Calculated properties

NiCo$_{3}$Zr$_{2}$ [R$\bar{3}$m], (10$\bar{1}$0) biaxial strain, ε = -0.75% by optB88-vdW -> density of states N(E) averaged over approximately E$_{F}$ ± 0.2 eV 1.218 states/eV per atom
CuInCsSe$_{2}$ [Cmme] by GGA-PBEsol -> density of states N(E) averaged over approximately E$_{F}$ ± 0.2 eV 0.622 states/eV per atom
Co$_{2}$Fe$_{2}$Mn$_{3}$ [Fmmm], +1.6% [001] uniaxial strain by GGA-PBEsol -> density of states N(E) averaged over approximately E$_{F}$ ± 0.2 eV 1.562 states/eV per atom, spin polarisation of the electronic states near the Fermi level 10.13 %, largest local magnetic moment (spin contribution) 2.262 μB, energy relative to the unstrained structure 2.481 meV atom⁻¹, uniaxial stress σ (positive in tension) 4.880 GPa
HfFe2 [Fd-3m] by DFT-LDA -> density of states N(E) averaged over approximately E$_{F}$ ± 0.2 eV 1.179 states/eV per atom, spin polarisation of the electronic states near the Fermi level -11.14 %, largest local magnetic moment (spin contribution) 1.532 μB